Simulation summary

[LAK] SrCu2O3 [#65]: density of states within about 0.2 eV of the Fermi level = 0.304 states/eV per atom
[PBEsol] TaVAl6 [#65], (010)-plane biaxial strain: -2%: volume = 14.6 Å³ per atom
[PBEsol] ScPtCo2 [#123], 90° spiral spin structure: density of states within about 0.4 eV of the Fermi level = 1.306 states/eV per atom, largest spin moment on one atom = 1.202 μB, energy relative to the parallel start = 25.91 meV per Co atom
[r2SCAN] BaRh2Sn [Pmmn]: energy of formation = -0.47 eV per atom
[rVV10] NbSnS3Se [P3m1]: energy of formation = -0.70 eV per atom
[r2SCAN] Hf4FeCu3 [#47], (001) in-plane biaxial strain of +2.4%, no out-of-plane cell relaxation (remark: doubtful: a missing or small moment may come from starting with too little spin, or none): density of states within about 0.2 eV of the Fermi level = 0.987 states/eV per atom
[PET-OMat-S (machine-learned potential)] Zr2PtNi3Si4 [#115]: energy of formation = -0.84 eV per atom
[PET-OMat-S+D3(BJ) (machine-learned potential)] CsK2RhO2 [#139], (001) in-plane biaxial strain of +3%, no out-of-plane cell relaxation: energy relative to the unstrained cell = 8.741 meV/atom, mean in-plane stress, positive in tension = 1.851 GPa
[rVV10] C4H6N2Se3 [#14] (remark: without LO-TO splitting): top optical phonon = 3096 cm⁻¹
[r2SCAN] W3MoO12 [I4mm], +2.4% uniaxial strain along [100] (remark: doubtful: two programs disagree under PBEsol): mean distance to the nearest neighbour = 1.831 Å, shortest distance from Mo to its first shell of neighbours = 1.727 Å
[HSE06] PbSnZn2Se4 [#160] (remark: doubtful: it includes the strain energy of another functional's geometry): energy of formation = -0.47 eV per atom
[PBEsol+DMFT] Ta6WMo [Cmmm]: largest lasting moment of a d shell in the paramagnet = 0.084 μB, largest instantaneous moment of a d shell = 1.721 μB, mass enhancement of the quasiparticles = 1.014
[SevenNet-0 (machine-learned potential)] La3Zn2Ga4 [#12]: shear modulus (Hill average) = 12.94 GPa, Young's modulus (Hill average) = 36.04 GPa, Poisson's ratio (Hill average) = 0.393, longitudinal speed of sound in a polycrystal = 3.403 km/s, transverse speed of sound in a polycrystal = 1.428 km/s, elastic Debye temperature = 166.6 K
[HSE06] Hg2GeTe4 [#82], (100) in-plane biaxial strain of -3%, no out-of-plane cell relaxation: mean distance to the nearest neighbour = 2.654 Å, shortest distance from Te to its first shell of neighbours = 2.585 Å, longest distance from Te to its first shell of neighbours = 2.837 Å
[r2SCAN] Ta2WMo6 [C2/m], -1% uniaxial strain along [001]: density of states within about 0.2 eV of the Fermi level = 0.468 states/eV per atom, energy relative to the unstrained cell = 1.659 meV/atom, uniaxial stress, positive in tension = -3.172 GPa
[HSE06] ZrNbSi4C6 [#25] (remark: doubtful: it includes the strain energy of another functional's geometry): energy of formation = -0.10 eV per atom